Simulation summary

transition-state theory on HSE06-D3(BJ)//r2SCAN+rVV10 with a ωB97M-V cluster correction run on stepped silicon (001)-(2×1) surface, rebonded SB edge structure, all other surface sites capped by H, reaction SiH2Cl2(g) → SiHCl2* + H* (dissociative adsorption) at the two atoms of the upper terrace's last dimer (bare Si and bare Si), 4.73 nm² simulation cell (remark: r2SCAN+rVV10 missed its lab check on barriers) finished: log10 k_ads→TS (k in s⁻¹) at 800 °C = 10.3, log10 k_ads→TS (k in s⁻¹) at 1000 °C = 10.4
transition-state theory on r2SCAN+rVV10 run on otherwise H-covered Ge(001)-2×1 with its in-plane lattice constant strained by −1.5%, reaction Cl* + H* → HCl(g) (recombinative desorption; both atoms leave one Ge atom) with both atoms from the first of two neighbouring top atoms that aren't dimerised (GeH-Cl and GeH-H), 2.48 nm² simulation cell (remark: this method missed its lab check on barriers) finished: decadic logarithm of the kinetic constant for passing over the barrier, k in s⁻¹, at 300 °C = -2.2, decadic logarithm of the kinetic constant for passing over the barrier, k in s⁻¹, at 400 °C = 0.2, decadic logarithm of the kinetic constant for passing over the barrier, k in s⁻¹, at 500 °C = 1.9